DFT results

At the HSE06-D3(BJ)//r²SCAN+rVV10 level, the etch step (*Si)2(*SiBr)SiBr + Br2(g) → (*Si)(*SiBr)SiBr2 + *SiBr (Br2 breaking the Si-Si back bond) on Si(100)-(2×1), with one Br on each dimer atom (1.18 nm² cell) (remark: not checked against measurements) shows an adsorption energy before reaction (negative if bound) of -0.28 eV and a reaction energy (from the separated reactants to the product) of -0.17 eV.

At the rev-vdW-DF2//r²SCAN+rVV10 level, the etch step (*O)TiF3 + HF(g) → *OH + TiF4(g) (HF breaking the last Ti-O back bond; once the site has reacted with 2 HF; Ti in place of the reacting Si atom; the site also has a dative bond to *OH) on hydroxylated α-cristobalite SiO2(101) (4.9 OH/nm², single silanols) (1.63 nm² cell) (remark: not checked against measurements) shows an adsorption energy before reaction (negative if bound) of -0.51 eV, a reaction energy (from the separated reactants to the separated products) of 0.26 eV, a reaction energy (from the separated reactants to the separated products, at the best site found) of 0.08 eV and a reaction energy (from the separated reactants to the adsorbed products, before desorption) of -0.16 eV.

According to ωB97M-V//r²SCAN+rVV10, the reaction O-GaEt2* + H2O → O-GaEt(OH)* + C2H6 (co-reactant's ligand exchange; following O-H* + GaEt3 → O-GaEt2* + C2H6; the grafted Ga is bonded to one O and one OH of the surface) on hydroxylated β-Ga2O3(010), with 5.8 terminal OH and 5.8 bridging OH per nm² (1.37 nm² cell) (remark: not checked against measurements) has an adsorption energy before reaction (negative if bound) of -0.87 eV, a reaction energy (from the separated reactants to the separated products) of -1.14 eV, a reaction energy (from the separated reactants to the separated products, at the best site found) of -1.72 eV, a reaction energy (from the separated reactants to the adsorbed products, before desorption) of -1.34 eV and a desorption energy of the gaseous product of 0.20 eV.

At the rev-vdW-DF2//r²SCAN+rVV10 level, the reaction Ru(dmbd)(CO)3 → C9H9O3Ru* + H* (dissociative adsorption; dmbd = 2,3-dimethylbutadiene) on clean ruthenium (0001) surface (1.01 nm² cell) (remark: not checked against measurements) shows an adsorption energy before reaction (negative if bound) of -3.37 eV.

At the RPBE//r²SCAN+rVV10 level, the reaction B(CH3)3(g) → B(CH3)2* + CH3* (dissociative adsorption; B(CH3)2 goes to the C atom and CH3 to the Si atom) at an atom of a step's edge and a top atom bonded to it (bare C and bare Si) on otherwise hydrogen-terminated 4H-SiC(0001) surface with steps one bilayer high (2.62 nm² cell) (remark: not checked against measurements) shows an adsorption energy before reaction (negative if bound) of 0.28 eV and a reaction energy (from the separated reactants to the product) of -1.14 eV.

At the RPBE//r²SCAN+rVV10 level, the reaction Ge2H6(g) → GeH3* + GeH3* (dissociative adsorption) at the two atoms of one dimer (bare Si and bare Si) on H-terminated Si(001)-(2×1) apart from the reaction site, with one Sb atom in the nearest equivalent top-layer site not bonded to the reaction site (no H on Sb, 2.36 nm² cell) (remark: not checked against measurements) shows an adsorption energy before reaction (negative if bound) of 0.14 eV and a reaction energy (from the separated reactants to the product) of -1.86 eV.

At the HSE06-D3(BJ)//r²SCAN+rVV10 level, the etch step (*N)2(*NH)Si(OH) + H2O(g) → (*N)2Si(OH)2···*NH2 (H2O adding across the Si-N back bond (to *NH), with a neighbouring group of the surface as the proton's relay) on β-Si3N4(0001) surface with 6.0 NH2 groups and 6.0 NH groups per nm² (1.50 nm² cell) (remark: not checked against measurements) shows an adsorption energy before reaction (negative if bound) of -0.53 eV and a reaction energy (from the separated reactants to the product) of 1.08 eV.

At the RPBE//r²SCAN+rVV10 level, the etch step (*Ge)3GeF + H2O(g) → (*Ge)2GeF(OH) + *GeH (H2O breaking the Ge-Ge back bond) on Ge(111), with one H on each top Ge atom (1.25 nm² cell) (remark: not checked against measurements) shows an adsorption energy before reaction (negative if bound) of -0.06 eV and a reaction energy (from the separated reactants to the product) of 1.09 eV.

At the HSE06-D3(BJ)//r²SCAN+rVV10 level, the reaction Ga(CH3)3(g) → Ga(CH3)2* + CH3* (dissociative adsorption) at two atoms of one trimer (bare As and bare As) on clean GaAs(111)B-2×2 (1.66 nm² cell) (remark: not checked against measurements) shows an adsorption energy before reaction (negative if bound) of -0.71 eV and a reaction energy (from the separated reactants to the product, at the best site found) of -1.17 eV.

According to ωB97M-V//r²SCAN+rVV10 with a CCSD(T) cluster correction, the reaction GeH4(g) + H* → GeH3* + H2(g) (exchange with a surface group; the molecule's Ge atom gives one of its own H atoms to the leaving group, and takes the surface's) at a surface Si atom on Si0.5Ge0.5(001)-2×1 with H surface coverage, in-plane lattice constant fixed to that of Si (ε = −2.0%) (2.36 nm² cell) (remark: not checked against measurements; one random arrangement of the alloy) has an adsorption energy before reaction (negative if bound) of -0.27 eV, a reaction energy (from the separated reactants to the separated products) of -0.30 eV, a reaction energy (from the separated reactants to the adsorbed products, before desorption) of -0.35 eV and a desorption energy of the gaseous product of 0.05 eV.

At the HSE06-D3(BJ)//r²SCAN+rVV10 level, the reaction GeH4(g) + H* → GeH3* + H2(g) (exchange with a surface group; the molecule's H atom bonds to the surface group's H atom, and the rest of the molecule stays on the surface) at a surface Al atom on hydrogen-terminated AlN(0001) surface (H on three top atoms in four, 1.00 nm² cell) (remark: not checked against measurements) shows an adsorption energy before reaction (negative if bound) of -1.07 eV, a reaction energy (from the separated reactants to the separated products) of -0.92 eV, a reaction energy (from the separated reactants to the adsorbed products, before desorption) of -1.36 eV and a desorption energy of the gaseous product of 0.44 eV.

According to r²SCAN+rVV10, the reaction OH* + aniline → NHPh* + H2O (surface group's replacement) on hydroxylated wurtzite ZnO(0001) (5.6 bridging OH nm⁻²) (1.08 nm² cell) (remark: not checked against measurements; a more strongly bound state lies off this path; the polar slab has an unscreened field) has an adsorption energy before reaction (negative if bound) of -1.49 eV.

According to rev-vdW-DF2//r²SCAN+rVV10, the ligand transfer O* + COF2 → O-COF* + F*, which hands F to a top Hf atom (originally bonded to 5 O) on bare a-HfO2 (1.19 nm² cell) (remark: not checked against measurements; one patch of a glass that a learned potential made) has an adsorption energy before reaction (negative if bound) of -1.84 eV, a reaction energy (from the separated reactants to the product) of -2.90 eV and a reaction energy (from the separated reactants to the product, at the best site found) of -3.07 eV.

At the HSE06-D3(BJ)//r²SCAN+rVV10 level, the ligand transfer F* + BBr3 → Br* + BFBr2, which hands Br to the added Al atom (originally bonded to 5 F) on α-AlF3 (01-12) surface with one additional AlF3 unit on it (1.92 nm² cell) (remark: not checked against measurements) shows an adsorption energy before reaction (negative if bound) of -0.73 eV, a reaction energy (from the separated reactants to the separated products) of -0.37 eV, a reaction energy (from the separated reactants to the adsorbed products, before desorption) of -1.05 eV and a desorption energy of the gaseous product of 0.67 eV.

At the rev-vdW-DF2//r²SCAN+rVV10 level, the reaction O-MoO2Cl* + H2O → O-MoO2(OH)* + HCl (co-reactant's ligand exchange; following O-H* + MoO2Cl2 → O-MoO2Cl* + HCl; the grafted Mo is bonded to one O and one OH of the surface) on amorphous InGaZnO4 with 6.9 OH per nm² (1.16 nm² cell) (remark: not checked against measurements; one patch of a glass that a learned potential made) shows an adsorption energy before reaction (negative if bound) of -0.98 eV, a reaction energy (from the separated reactants to the separated products) of 0.31 eV and a reaction energy (from the separated reactants to the separated products, at the best site found) of 0.12 eV.

At the RPBE//r²SCAN+rVV10 level, the reaction Ge2H6(g) → GeH3* + GeH3* (dissociative adsorption; GeH3 goes to the Si atom and GeH3 to the As atom) at the two atoms of one dimer (bare Si and bare As) on H/Si(001)-(2×1), H-covered everywhere but the reaction site (2.36 nm² cell) (remark: not checked against measurements) shows an adsorption energy before reaction (negative if bound) of 0.37 eV and a reaction energy (from the separated reactants to the product) of 0.21 eV.